First-principles data

According to r2SCAN meta-GGA, orthorhombic Nb-V-W compound NbV<sub>2</sub>W<sub>9</sub> in Immm has an electronic DOS in a window of about ±0.4 eV centered on the Fermi energy of 0.426 states/eV per atom.
According to r²SCAN+D3(BJ), triclinic C<sub>14</sub>H<sub>10</sub>N<sub>4</sub>S<sub>4</sub> in P-1 (pressurized to 1 GPa) has an electronic DOS in a window of about ±0.4 eV centered on the Fermi energy of 0.135 states/eV per atom.
At the r2SCAN meta-GGA level, hexagonal Zr-Sn compound Zr<sub>5</sub>Sn<sub>4</sub> in P6<sub>3</sub>/mcm shows an electronic DOS in a window of about ±0.4 eV centered on the Fermi energy of 0.522 states/eV per atom.
At the DFT-LDA level, monoclinic Re<sub>2</sub>Mo<sub>2</sub>S<sub>7</sub>Te in Pm shows an electronic DOS in a window of about ±0.4 eV centered on the Fermi energy of 0.458 states/eV per atom.
According to DFT (PBEsol), tetragonal BaSb<sub>4</sub>O<sub>6</sub> in P4/mmm has an electronic DOS in a window of about ±0.4 eV centered on the Fermi energy of 0.138 states/eV per atom.
According to SCAN+rVV10, trigonal strontium ruthenium iron sulfide (Sr<sub>3</sub>RuFe<sub>2</sub>S<sub>9</sub>) in P-3m1 has an electronic DOS in a window of about ±0.4 eV centered on the Fermi energy of 0.560 states/eV per atom, a spin polarization P close to the Fermi level of -37.27 % and a highest spin moment of any atom of 3.058 Bohr magnetons.
According to HSE06 hybrid DFT, tetragonal iron nickel boride (Fe<sub>2</sub>NiB) in I-4 (+3% uniaxial deformation along [100]) has an electronic DOS in a window of about ±0.4 eV centered on the Fermi energy of 0.320 states/eV per atom, a spin polarization P close to the Fermi level of -36.03 % and a highest spin moment of any atom of 3.165 Bohr magnetons.
According to HSE12s, monoclinic WMo<sub>2</sub>Nb<sub>3</sub>C<sub>2</sub>N<sub>4</sub> in Cm has an electronic DOS in a window of about ±0.4 eV centered on the Fermi energy of 0.236 states/eV per atom.
At the r2SCAN meta-GGA level, monoclinic CuGe<sub>2</sub>Bi<sub>3</sub> in Cc (pressurized to 1 GPa) shows an electronic DOS in a window of about ±0.4 eV centered on the Fermi energy of 0.181 states/eV per atom.
At the BLYP level, trigonal Ti<sub>2</sub>Si<sub>2</sub>MoC<sub>5</sub> in P3m1 (ordered P3m1 structure with 25% unlike-atom pairs) shows an electronic DOS in a window of about ±0.4 eV centered on the Fermi energy of 0.326 states/eV per atom.
At the DFT (PBEsol) level, NbAlHfN3 in P3m1 shows an electronic DOS in a window of about ±0.4 eV centered on the Fermi energy of 0.209 states/eV per atom.
At the SG4 level, hexagonal Pd-Au-Sn compound Pd<sub>5</sub>AuSn<sub>3</sub> in P6<sub>3</sub>/mcm (pressurized to 7.5 GPa) shows an electronic DOS in a window of about ±0.4 eV centered on the Fermi energy of 0.326 states/eV per atom.